We ran r2SCAN on r2SCAN+rVV10 geometries on a C atom (bonded to 3 H and In; C-In 2.14 Å) of intact adsorbed InMe3 on F/a-HfO2 at 6.7 F atoms nm⁻² (at a coverage of 0.84/nm²) (remark: one small patch, and a learned potential made the glass; the surface is metastable, as it has a lower form) and found that its Bader charge on C in the ground state is -0.39 e, its Bader atomic charge q(C) in the core-hole final state, hole charge counted is -1.22 e and its gain in QTAIM electron population of the adsorbate due to the core hole (exaggerates the charge transfer) is 0.11. When a C atom (bonded to 3 H and Si; one of 3 alike) of intact adsorbed SiMe3Cl on clean Ta(110) (at a coverage of 0.81/nm²) is calculated with r2SCAN on r2SCAN+rVV10 geometries (remark: at best metastable, as a reacted form is lower), the Bader charge on C in the ground state is -0.82 e and the spread of the C 1s initial-state shifts across like atoms (highest minus lowest) is 0.19 eV. When a C atom (bonded to 3 H and N; one of 3 alike) of intact adsorbed AlH3(NMe3) on clean Mo(110) (at a coverage of 0.89/nm²) is calculated with r2SCAN on r2SCAN+rVV10 geometries (remark: at best metastable, as a reacted form is lower; the hole is probably overscreened in this small cell; a charge-transfer final state, so the main line may lie higher), the Bader atomic charge q(C) in the core-hole final state, hole charge counted is -0.84 e and the gain in QTAIM electron population of the adsorbate due to the core hole (exaggerates the charge transfer) is 0.71. When a C atom (bonded to 3 H and Al; one of 2 alike) of intact adsorbed AlMe2(OiPr) on α-cristobalite SiO2(101) with 4.9 F per nm² (coverage 0.61 per nm²) is calculated with r2SCAN on r2SCAN+rVV10 geometries, the Bader charge on C in the ground state is -0.71 e, the Bader atomic charge q(C) in the core-hole final state, hole charge counted is -1.38 e and the gain in QTAIM electron population of the adsorbate due to the core hole (exaggerates the charge transfer) is 0.07. We ran r2SCAN on r2SCAN+rVV10 geometries on a C atom (bonded to 3 H and Si; one of 3 alike) of intact adsorbed SiMe3(OEt) on hydroxylated (-111) surface of monoclinic ZrO2 with 4.5 bridging OH groups per nm² (at a coverage of 0.75/nm²) (remark: a bond of the surface opens) and found that its Bader charge on C in the ground state is -0.76 e, its Bader atomic charge q(C) in the core-hole final state, hole charge counted is -1.40 e, its gain in QTAIM electron population of the adsorbate due to the core hole (exaggerates the charge transfer) is 0.09 and its spread of the C 1s initial-state shifts across like atoms (highest minus lowest) is 0.18 eV. When the Sc–Si complex (Sc_Si–Si_C) in 4H-SiC (4H polytype, charge +3, on the Si site with 4 C at 1.88 to 1.89 Å and the C site with 4 Si at 1.89 Å, atom: C with 5 Si at 1.91 to 2.00 Å, 1.9 Å from the defect) is calculated with r2SCAN meta-GGA, the ground-state Bader charge of C is -2.83 e and the C Bader charge variation ΔQ with respect to the perfect lattice is -0.10 e. We ran r2SCAN on r2SCAN+rVV10 geometries on a C atom (in C9H24HfN3; bonded to 3 H and N; one of 3 alike) of the adsorbed product of the step O-H* + Hf(NEtMe)4 → O-Hf(NEtMe)3* + HNEtMe on chlorinated α-Al2O3(0001) surface with 5.1 nm⁻² terminal Cl and 5.1 nm⁻² bridging OH (at a coverage of 0.73/nm²) (remark: the product may have lower forms) and found that its Bader charge on C in the ground state is 0.29 e, its Bader atomic charge q(C) in the core-hole final state, hole charge counted is -0.83 e, its gain in QTAIM electron population of the adsorbate due to the core hole (exaggerates the charge transfer) is 0.17 and its spread of the C 1s initial-state shifts across like atoms (highest minus lowest) is 0.27 eV. When a C atom (bonded to N and 3 C; one of 2 alike) of intact adsorbed W(NtBu)2(NMe2)2 on clean Ir(111) (at a coverage of 0.63/nm²) is calculated with r2SCAN on r2SCAN+rVV10 geometries (remark: a charge-transfer final state, so the main line may lie higher), the Bader atomic charge q(C) in the core-hole final state, hole charge counted is -0.64 e and the gain in QTAIM electron population of the adsorbate due to the core hole (exaggerates the charge transfer) is 0.65. We ran r2SCAN on r2SCAN+rVV10 geometries on a C atom (bonded to 3 H and O; C-O 1.42 Å; one of 2 alike) of intact adsorbed Al(OMe)3 on clean Cu(111) (at a coverage of 1.14/nm²) and found that its Bader charge on C in the ground state is 0.49 e, its Bader atomic charge q(C) in the core-hole final state, hole charge counted is -0.61 e, its gain in QTAIM electron population of the adsorbate due to the core hole (exaggerates the charge transfer) is 0.42 and its spread of the C 1s initial-state shifts across like atoms (highest minus lowest) is 0.05 eV. We ran r2SCAN on r2SCAN+rVV10 geometries on a C atom (in C3H9Si; bonded to 3 H and Si; one of 3 alike) of the adsorbed product of the step O-H* + SiMe3(NMe2) → O-SiMe3* + HNMe2 on hydroxylated ZnO(10-10) surface of wurtzite with 3.0 terminal OH, 3.0 bridging OH and 3.0 H2O molecules per nm² (at a coverage of 0.75/nm²) (remark: the product may have lower forms) and found that its Bader charge on C in the ground state is -0.73 e, its Bader atomic charge q(C) in the core-hole final state, hole charge counted is -1.38 e, its gain in QTAIM electron population of the adsorbate due to the core hole (exaggerates the charge transfer) is 0.09 and its spread of the C 1s initial-state shifts across like atoms (highest minus lowest) is 0.08 eV. When a C atom (bonded to 3 H and C) of intact adsorbed EtCOOH on bare anatase-phase TiO2 (101) substrate (at a coverage of 0.86/nm²) is calculated with r2SCAN on r2SCAN+rVV10 geometries, the Bader charge on C in the ground state is 0.08 e, the Bader atomic charge q(C) in the core-hole final state, hole charge counted is -1.09 e and the gain in QTAIM electron population of the adsorbate due to the core hole (exaggerates the charge transfer) is 0.09. When a C atom (in C8H21N2Si; bonded to 3 H and C; one of 4 alike) of reacted SiH2(NEt2)2 (split into C8H21N2Si (on N and Si) and H (on Si)) on bare β-Si3N4(0001) (coverage 0.67 per nm²) is calculated with r2SCAN on r2SCAN+rVV10 geometries (remark: the surface is metastable, as it has a lower form; other products may be lower), the Bader charge on C in the ground state is 0.08 e, the Bader atomic charge q(C) in the core-hole final state, hole charge counted is -1.10 e, the gain in QTAIM electron population of the adsorbate due to the core hole (exaggerates the charge transfer) is 0.14 and the spread of the C 1s initial-state shifts across like atoms (highest minus lowest) is 0.40 eV. When a C atom (bonded to 3 H and C; one of 4 alike) of intact adsorbed Si(OEt)4 on bare NiSi(010), in the setting Pnma, whose b is the shortest axis (coverage 0.44 per nm²) is calculated with r2SCAN on r2SCAN+rVV10 geometries (remark: the thin slab distorts; the surface is metastable, as it has a lower form), the Bader charge on C in the ground state is 0.05 e, the Bader atomic charge q(C) in the core-hole final state, hole charge counted is -1.12 e, the gain in QTAIM electron population of the adsorbate due to the core hole (exaggerates the charge transfer) is 0.27 and the spread of the C 1s initial-state shifts across like atoms (highest minus lowest) is 0.51 eV. We ran r2SCAN on r2SCAN+rVV10 geometries on a C atom (in C3H9Si; bonded to 3 H and Si; one of 3 alike) of reacted SiMe3Cl (split into C3H9FSi (with F from the slab, with no bond to the surface) and Cl (on In)) on fluorinated bixbyite In2O3(111), with 3.4 bridging F per nm² (coverage 0.56 per nm²) (remark: other products may be lower) and found that its Bader charge on C in the ground state is -0.81 e, its Bader atomic charge q(C) in the core-hole final state, hole charge counted is -1.44 e, its gain in QTAIM electron population of the adsorbate due to the core hole (exaggerates the charge transfer) is 0.10 and its spread of the C 1s initial-state shifts across like atoms (highest minus lowest) is 0.06 eV. When a C atom (in C4H10GaO3; bonded to 2 H, O and C) of the adsorbed product of the step O-GaEt2* + O3 → O-GaEt(CH2CH2-OOOH)* (earlier: GaEt3 binds at O-H and loses Et as C2H6) on (010)-oriented β-Ga2O3 with a hydroxylated surface (terminal OH: 5.8 × 10¹⁴ cm⁻², bridging OH: 5.8 × 10¹⁴ cm⁻²) (at a coverage of 0.73/nm²) is calculated with r2SCAN on r2SCAN+rVV10 geometries (remark: the product may have lower forms), the Bader charge on C in the ground state is 0.42 e, the Bader atomic charge q(C) in the core-hole final state, hole charge counted is -0.58 e and the gain in QTAIM electron population of the adsorbate due to the core hole (exaggerates the charge transfer) is 0.14. When a C atom (bonded to 3 H and O; one of 3 alike) of intact adsorbed Si(nPr)(OMe)3 on (2×2)-O_hcp/Ru(0001) at θ_O = 0.25 (at a coverage of 0.57/nm²) is calculated with r2SCAN on r2SCAN+rVV10 geometries, the Bader charge on C in the ground state is 0.39 e, the Bader atomic charge q(C) in the core-hole final state, hole charge counted is -0.66 e, the gain in QTAIM electron population of the adsorbate due to the core hole (exaggerates the charge transfer) is 0.33 and the spread of the C 1s initial-state shifts across like atoms (highest minus lowest) is 0.41 eV. We ran r2SCAN on r2SCAN+rVV10 geometries on a C atom (bonded to H, 2 C and Hf; one of 5 alike) of intact adsorbed HfCp(NMe2)3 on adsorbate-free Ge(100) with buckled Ge-Ge dimers in a p(2×2) arrangement (at a coverage of 0.78/nm²) (remark: partly dissociated, with a bond stretched by over 18%; less sure, as electrons probably drifted into a level that the hole pulls down) and found that its Bader atomic charge q(C) in the core-hole final state, hole charge counted is -1.30 e and its gain in QTAIM electron population of the adsorbate due to the core hole (exaggerates the charge transfer) is 0.34. When a C atom (bonded to 3 H and N; one of 2 alike) of intact adsorbed SiH3(NMe2) on bare TiN(100) (coverage 0.86 per nm²) is calculated with r2SCAN on r2SCAN+rVV10 geometries (remark: the hole is probably overscreened in this small cell), the Bader atomic charge q(C) in the core-hole final state, hole charge counted is -0.81 e and the gain in QTAIM electron population of the adsorbate due to the core hole (exaggerates the charge transfer) is 0.50.